DFT results

HSE06-D3(BJ)//r2SCAN+rVV10 run on a-SiO₂ slab with 4.1 surface OH per nm², reaction AlMe2(OiPr) → AlC4H10O* + CH3* (AlMe2(OiPr) = isopropoxodimethylaluminium), A = 1.45 nm² per cell (remark: r2SCAN+rVV10 missed its lab check on barriers; one patch of a glass that a learned potential made; the adsorbed and transition states count from slightly different forms of the surface; the slab has a lower form) finished: E_TS − E_IS, with the adsorbed state as initial state (IS) = 3.63 eV
PBE0-D3(BJ)//ωB97X-D3(BJ) run on gas-phase dissociation TeHEt → TeEt + H (remark: not checked against measurements) finished: bond dissociation energy (BDE) at 0 K = 2.65 eV
r2SCAN ΔSCF on r2SCAN+rVV10 geometries run on Ru(0001) with a quarter monolayer of atomic oxygen adsorbed at hcp hollows in a (2×2) arrangement, Cl atom (bonded to Mo; one of 2 alike) of intact adsorbed MoCl5, surface coverage 0.99 nm⁻² (remark: not checked against measurements; at best metastable, as a reacted form is lower) finished: Cl 2p3/2 XPS chemical shift referenced to Cl bonded to H in the free HCl molecule after addition of the adsorbate-free surface's work function = -5.21 eV, ΔBE_initial(Cl 2p3/2) vs. Cl bonded to H in HCl(g), with Φ of the adsorbate-free surface added = -1.28 eV, Cl 2p3/2 core-level shift minus its initial-state part, both relative to Cl bonded to H in gas-phase HCl and with the adsorbate-free surface work function added = -3.93 eV
PBEsol ΔSCF on HSE06 geometries run on m-HfO₂(001) on a-SiO₂, O atom (bonded to 1 Si at 1.65 Å and 2 Hf at 2.11 to 2.44 Å; 1.5 Å from the defect's centre; 0.3 Å into the monoclinic HfO2 from the interface) at an O vacancy (charge +2; 1.8 Å into the monoclinic HfO2 from the interface) in a stack (remark: atoms' shifts narrowly missed their lab check; one small model of the interface; atoms move off their sites) finished: change in the same atom's O 1s binding energy on introducing the defect = 1.63 eV, O 1s chemical shift due to initial-state effects, relative to the same atom in the defect-free system = 1.88 eV, final-state contribution to the O 1s core-level shift relative to the same atom without the defect = -0.25 eV
r2SCAN meta-GGA run on amorphous In-Zn-O with In:Zn = 1:3, Zn atom (bonded to 4 O; 2.42 Å from the defect) at interstitial H (charge +1; as a hydroxyl; nearest metals Zn at 2.3 Å, Zn at 2.4 Å, Zn at 2.4 Å, Zn at 2.6 Å and Zn at 2.6 Å) (remark: such values missed their lab check; a learned potential made the glass; the sign means little, as η is near 1) finished: ⁶⁷Zn quadrupolar coupling constant C_Q = 15.1 MHz, electric field gradient asymmetry parameter = 0.95
ωB97M-V//r2SCAN+rVV10 run on RuO₄ on Si₀.₅Ge₀.₅(100)-(2×1):Cl, one Cl on every dimer atom, molecular adsorption, coverage 0.82 nm⁻² (remark: not checked against measurements; one random arrangement of the alloy; at best metastable, as a reacted form is lower in r2SCAN+rVV10; a bond of the surface opens) finished: E_ad (negative values indicate attraction to the surface) = -3.43 eV
r2SCAN+rVV10 run on P21/c phase of HfO₂, in-plane lattice fixed to the polar phase's (101) plane at -3% biaxial strain, most stable orientation of this phase (remark: the monoclinic phase is strongly distorted) finished: effective coordination number of hafnium = 6.3, mean bond length at Hf sites = 2.105 angstrom, effective coordination number of oxygen = 3.2, mean bond length at O sites = 2.109 angstrom
dielectric-dependent range-separated hybrid r2SCAN run on I-for-Se substitution in a freestanding 2H-phase MoSe₂ monolayer (remark: a further charge may be stable) finished: equilibrium charge state at midgap = 1 e, upper limit of the stable charge-state range = 1 e, most negative thermodynamically stable charge = -1 e